Crystal; System; Functional; Remark; Result
amorphous SiO2; one CO molecule, at one cell's bottleneck, in a ring of 7 Si and 7 O atoms, centred 2.22 Å from the nearest atom of the undisturbed glass, closest contact O to O 2.55 Å, at the transition state; r2SCAN+rVV10; a learned potential made the glass; "highest harmonic frequency from the guest-only partial Hessian 2180 1/cm; 2nd highest harmonic frequency of the guest (host atoms fixed) 270 1/cm; 3rd highest harmonic frequency from the guest-only partial Hessian 220 1/cm; 4th highest harmonic frequency of the guest (host atoms fixed) 210 1/cm; 5th highest harmonic frequency of the guest (host atoms fixed) 180 1/cm"
clean (2×2)-reconstructed InN(0001) with indium adatoms; "reaction H2O(g) → OH* + H* (dissociative adsorption; OH goes to the In rest atom and H to the In adatom) at an adatom and the nearest rest atom (bare In and bare In), cell cross-section 1.30 nm² parallel to the surface"; HSE06-D3(BJ)//r2SCAN+rVV10; r2SCAN+rVV10 missed its lab check on barriers; "activation energy from the adsorbed state 1.06 eV; transition-state energy relative to the separated reactants 0.04 eV"
Cr3Si-type Nb₃Al; -; HSE06; "not checked against measurements; the lattice has imaginary phonons at 295 K in one or more functionals; this method has a lower state, which isn't used"; "specific Sharvin conductance, (001) plane 0.932 ×10¹⁵ S/m²; specific Sharvin conductance, (110) plane 1.01 ×10¹⁵ S/m²; specific Sharvin conductance, (111) plane 1.03 ×10¹⁵ S/m²; average Sharvin conductance per unit area over all plane orientations 0.998 ×10¹⁵ S/m²"
the reaction TiF3* → TiF2* + F* on Al-terminated Al3Ti(110); -; rev-vdW-DF2; -; "length of the breaking Ti-F bond in the transition state 3.12 Å; modulus of the imaginary harmonic frequency of the transition structure on a rigid slab 148 1/cm; net atomic Bader charges summed over the adsorbate in the transition state -1.63 e; ZPE correction to Ea,fwd -0.02 eV"
the aqueous cleavage of the As-O bond of As(OH)2-OAs(OH)2 (a cluster model of the native oxide of a III-V compound of As) by acid hydrolysis with H3O⁺; 3 further explicit waters, etchant at 1 mol/L, associative path; r2SCAN-D4/SMD//B3LYP-D4; "this method missed its lab check; probably too high, as the hydronium must stay beside the bond"; "ΔG(separated reactants → reactant complex) at 25 °C 1.8 kJ mol⁻¹; relative Gibbs energy of the intermediate adduct (25 °C, separated reactants taken as zero) 54.1 kJ mol⁻¹; Gibbs free energy change from the separated reactants to the product complex at 25 °C 12.8 kJ mol⁻¹"
extra magnesium atom in amorphous SiOₓ where x = 1.5; defect charge 0, ensemble average over cells; PBEsol on r2SCAN geometries; "not checked against measurements; the glass is a bond-switching model; charge or spin leaves the guest in some cells; an electronic state is unsure; a lower path may be missing"; migration energy barrier to a distance of 10 Å, referenced to the lowest site 2.35 eV
uncovered Cu(111) compared with a SiOCH surrogate, methylated amorphous SiO₂ carrying 2.8 Si-bound CH₃ and 1.4 OH per nm²; initial uptake of bis(cyclopentadienyl)ruthenium with no inhibitor, precursor pressure at the surface 10 Pa; transition-state theory on rev-vdW-DF2//r2SCAN+rVV10 (no better than guessing on published processes); "this method missed its lab check on sticking probabilities; first steps on ideal surfaces, not a film's selectivity; one patch of a glass that a learned potential made; the slab may have a lower form; this approach missed its lab check on selectivity; uptake on Cu(111) may be too high; uptake on SiOCH may be too low"; "log10(R_Cu(111)/R_SiOCH) for uptake at 150 °C 14.1; log10(R_Cu(111)/R_SiOCH) for uptake at 250 °C 10.6; log10(R_Cu(111)/R_SiOCH) for uptake at 350 °C 8.5"
a Si dangling bond (backed by two Si and one O) near the interface of HfO2/SiO2 on Si(001) (model 2); 0.6 Å into the Si from interface 4, the lower (001) face of Si against SiO2, Fermi level at the VBM of Si, against H2 molecules; HSE06; "one site in one model; not checked against measurements"; "formation energy starting from the H-saturated site, charge state q = +1 1.18 eV; formation energy starting from the H-saturated site, charge state q = 0 1.38 eV; formation energy starting from the H-saturated site, charge state q = -1 2.51 eV"